Simulation summary

r2SCAN on HSE06 geometries run on β-SiC, Al_Si-Al_Si associate, 3C polytype, charge -1, spin 1/2, about C2v symmetry, nucleus: C with 4 Si at 1.88 to 1.90 Å, 6.17 Å from the atom with the most spin, mean of 2 alike (remark: in a test radical the isotropic part was over 25% off the all-electron value) finished: isotropic ¹³C hyperfine coupling constant = 5.98 MHz, axial component b of the carbon-13 hyperfine tensor (A∥ = a + 2b) = 2.89 MHz
PBEsol on HSE06 geometries run on C (space group Fd-3m), Al on C's site next to a vacancy of C, charge -1, spin 1, about D3d symmetry, nucleus: C with 4 C at 1.53 to 1.55 Å, 2.45 Å from the atom with the most spin, mean of 12 alike finished: isotropic ¹³C hyperfine coupling constant = 4.40 MHz, axial component b of the carbon-13 hyperfine tensor (A∥ = a + 2b) = 1.23 MHz, local spin population from Voronoi analysis = 0.017 electrons
r2SCAN on HSE06 geometries run on sinoite (Si2N2O), C_N-C_N associate, charge -1, spin 1/2, about C1 symmetry, nucleus: C with 3 Si at 1.78 to 1.80 Å, part of the defect and with the most spin (remark: in a test radical the isotropic part was over 25% off the all-electron value) finished: isotropic ¹³C hyperfine coupling constant = 85.2 MHz, axial component b of the carbon-13 hyperfine tensor (A∥ = a + 2b) = 56.5 MHz
PBEsol on HSE06 geometries run on alpha-quartz SiO2 (space group P3221), C on Si's site next to S on O's site, charge -1, spin 1/2, about C1 symmetry, nucleus: C with 3 O at 1.33 to 1.36 Å, part of the defect and with the most spin (remark: a lower, rearranged state exists) finished: isotropic ¹³C hyperfine coupling constant = 406 MHz, axial component b of the carbon-13 hyperfine tensor (A∥ = a + 2b) = 62.0 MHz, local spin population from Voronoi analysis = 0.603 electrons
r2SCAN on HSE06 geometries run on zincblende BN, S_N-C_N associate, charge +1, spin 1/2, about Cs symmetry, nucleus: C with 4 B at 1.57 to 1.70 Å, part of the defect and with the most spin (remark: in a test radical the isotropic part was over 25% off the all-electron value) finished: isotropic ¹³C hyperfine coupling constant = 41.5 MHz, axial component b of the carbon-13 hyperfine tensor (A∥ = a + 2b) = 38.8 MHz